First-principles data

Crystal	Case	Functional	Remark	Harmonic frequency ω [cm^-1]
(101)-oriented alpha-cristobalite SiO2 with 4.9 Q3 Si-OH surface sites per nm²	band of the bend of OH bonded to Hf and Si (one mode per cell) at the reacting site after the step Ga-O-H* + HfCl4 → Ga-O-HfCl3* + HCl (earlier: GaMe3 binds at O-H and loses Me as CH4, then H2O replaces the grafted group's Me with OH, releasing CH4 (twice)), lateral cell size 1.6 nm²	r2SCAN+rVV10	such values missed their lab check in r2SCAN+rVV10; the product may have lower forms	1076